crystal & symmetry & system & method & remark & result \\
\hline
VInB$_2$O$_6$ & R$\bar{3}$ & Ti dopant on a vanadium site, 1 in 4 & PBE & doubtful & net spin magnetisation per cell 7 Bohr magnetons \\
wurtzite ZnS & - & Br dopant on a S site, under -0.5% of biaxial strain in the (0001) plane, 25% Br & PBE+D3 & doubtful & net spin magnetisation per cell 0.224 Bohr magnetons; maximum site-projected spin moment 0.141 Bohr magnetons \\
alpha-quartz SiO2 & P3221 & B substituting for Si, 1 in 9 & PBEsol & - & net spin magnetisation per cell 1 Bohr magnetons; maximum site-projected spin moment 0.162 Bohr magnetons \\
wurtzite AlAs & - & Ge dopant on an Al site, 1 in 18 & LDA & doubtful & net spin magnetisation per cell 0.011 Bohr magnetons; maximum site-projected spin moment 0.001 Bohr magnetons \\